- trigonal AlC₃Ta₂Ti₂ (space group P3m1, #156): DFT (PBEsol) DOS within ~0.4 eV of E_F 0.283 states/eV per atom
- monoclinic Al₈W₃ (space group C2/m, #12), (100) slab, slab thickness = 8.9 Å: DFT (PBEsol) surface energy 2.46 J m⁻²
- tetragonal CuIr₄ (space group I4/m, #87), (101) slab, slab thickness = 6.4 Å: HSEsol (remark: doubtful: it includes the strain energy of another functional's geometry) surface energy 3.33 J m⁻²
- tetragonal NbSeSi (space group P4/nmm, #129), 2D sheet, 3-layer: r2SCAN+D3(BJ) calculated electronic band gap 0.00 eV
- orthorhombic MoNb₂Si₈W (space group Cmm2, #35), V_Nb (q = 0) (site 1 of 2), relative to the pure elements, supercell of 36 atoms: HSE06 hybrid DFT (remark: doubtful: it includes the strain energy of another functional's geometry) E_form 4.66 eV
- tetragonal RhTi₃Zn₂ (space group P4mm, #99): r2SCAN+D3(BJ) heat of formation -0.42 eV/atom
- hexagonal Ag₅Se (space group P-62m, #189): r2SCAN meta-GGA average volume per atom 18.1 Å^3/atom
- Ca4SiGeO8 (space group Cmmm): PBE0 (remark: doubtful: it includes the strain energy of another functional's geometry) excess enthalpy over a mechanical mixture of I4/mmm Ca₂SiO₄ and I4/mmm Ca₂GeO₄ 0.796 meV atom⁻¹